Simulation summary

compound, symmetry, theory, result
BeAg2SiSe4, #82, "the study of doping limits (r2SCAN, against HSE06's band edges)", p-type doping limit above the valence-band top 0.04 eV; n-type doping limit below the conduction-band bottom 1.15 eV; higher doping limit 1.15 eV
KPrMo2O8, I-4, "the study of doping limits (r2SCAN, against HSE06's band edges)", p-type doping limit above the valence-band top 2.65 eV; n-type doping limit below the conduction-band bottom 0.45 eV
Au2MgF8, #14, "the study of doping limits (r2SCAN, against HSE06's band edges)", p-type doping limit above the valence-band top -0.29 eV
tetragonal WPbO4, -, "the study of doping limits (r2SCAN, against HSE06's band edges)", p-type doping limit above the valence-band top 1.11 eV; n-type doping limit below the conduction-band bottom 0.81 eV
Sc2MgTe4, #12, "the study of doping limits (r2SCAN, against HSE06's band edges)", p-type doping limit above the valence-band top 0.26 eV; n-type doping limit below the conduction-band bottom 0.10 eV; lower doping limit 0.10 eV
BiLa3O6, #73, "the study of doping limits (r2SCAN, against HSE06's band edges)", p-type doping limit above the valence-band top 0.66 eV; n-type doping limit below the conduction-band bottom 2.33 eV
monoclinic Y2O3, C2/m, "the study of doping limits (r2SCAN, against HSE06's band edges)", p-type doping limit above the valence-band top 0.99 eV
Mo3Y2O12, #32, "the study of doping limits (r2SCAN, against HSE06's band edges)", p-type doping limit above the valence-band top 1.88 eV
In2ZnGeN4, #31, "the study of doping limits (r2SCAN, against HSE06's band edges)", p-type doping limit above the valence-band top 1.39 eV; n-type doping limit below the conduction-band bottom -1.21 eV
Zn2GaO2N, P63mc, "the study of doping limits (r2SCAN+rVV10, against HSE06's band edges)", p-type doping limit above the valence-band top 2.09 eV; n-type doping limit below the conduction-band bottom -0.60 eV
AuSiP, #160, "the study of doping limits (r2SCAN+rVV10, against HSE06's band edges)", p-type doping limit above the valence-band top 0.44 eV; higher doping limit 0.44 eV
Rb2Se2S, #36, "the study of doping limits (r2SCAN+rVV10, against HSE06's band edges)", p-type doping limit above the valence-band top -0.30 eV